DFT results

* MgZnSe2 (space group P-4m2), Sb on Se's site, an ordered alloy: r²SCAN+rVV10 (remark: this charge state isn't settled) QTAIM charge of the Sb atom with the defect in the +1 charge state -0.54 e